Calculated properties

| Formula | Space group | Theory | Remark | Result |
|---|---|---|---|---|
| RbZnSb | P63/mmc, hexagonal | GGA-PBEsol | - | hole mass (harmonic mean over directions) 0.081 m_e; shear modulus (Hill average) 18.91 GPa; Young's modulus (Hill average) 46.18 GPa; elastic constant C11 80.98 GPa; elastic constant C12 25.00 GPa |
| KNa2Ag3SbP | R3m, rhombohedral | r²SCAN+D4 | - | hole mass (harmonic mean over directions) 0.298 m_e |
| ordered MgSn0.5Ge0.5P2 | I-4, tetragonal | mBJ | - | hole mass (harmonic mean over directions) 0.423 m_e |
| Sn2OBr2 | C2/m | r²SCAN+rVV10 | - | hole mass (harmonic mean over directions) 0.729 m_e |
| CdP2O6 | P-31m, trigonal | r²SCAN | - | hole mass (harmonic mean over directions) 1.367 m_e |
| ordered Mg0.5Zn0.25Cd0.25Se | Cm, monoclinic | GGA-PBEsol | - | hole mass (harmonic mean over directions) 0.365 m_e; shear modulus (Hill average) 17.30 GPa; Young's modulus (Hill average) 46.73 GPa; highest zone-centre vibration of the computed cell 293.2 cm⁻¹; energy of mixing from MgCdSe2 and MgZnSe2 in the Cm structure 5.401 meV/atom; Poisson's ratio (Hill average) 0.350 |
| RbMgAgTe2 | I-4m2, tetragonal | GGA-PBEsol | doubtful | hole mass (harmonic mean over directions) 0.877 m_e |
| Rb4GaBr5 | I4 | GGA-PBEsol | - | hole mass (harmonic mean over directions) 1.624 m_e; shear modulus (Hill average) 6.61 GPa; Young's modulus (Hill average) 17.11 GPa; elastic constant C11 30.24 GPa; elastic constant C12 7.86 GPa |